Br₂Cd₃Se₂ (Pmc2₁, orthorhombic) was studied in r²SCAN+D4, where its conduction-band density of states effective mass equals 0.21 m0, its closest approach in energy of the next band to the lowest conduction band in the vicinity of the CBM equals 1.15 eV, its electron effective mass in the lightest direction equals 0.18 m0, its electron effective mass in the heaviest direction equals 0.29 m0, its energy of the next band above the CBM at the same k-point, relative to the CBM equals 1.33 eV and its hole DOS mass equals 1.45 m0.
ClCsI₂Sn (Pnma, orthorhombic) was studied in G0W0 with spin-orbit coupling, where its calculated energy gap equals 3.8 eV.
Ac₃Po₄ (I-43d, cubic) was studied in r2SCAN, where its total magnetic moment per atom equals 0.0 μB per atom.
Within r²SCAN+rVV10, SCl6 (R-3) is found to have a total magnetic moment per atom of 0.0 μB per atom.
BEuPt₃ (P4mm, tetragonal) was studied in r2SCAN, where its total magnetic moment per atom equals 0.0 μB per atom.
BiTaOF6 (Cmme) was studied in r2SCAN, where its calculated energy gap equals 3.9 eV.
Within PBE0, Br₂ClK (P2/m, monoclinic) is found to have a total magnetic moment per atom of 0.0 μB per atom.
O₅SiSrTi (C2/c, monoclinic) was studied in r2SCAN, where its theoretical density equals 4.15 g/cc, its energy relative to competing phases equals 4 meV/atom and its cohesive energy equals 6.47 eV atom⁻¹.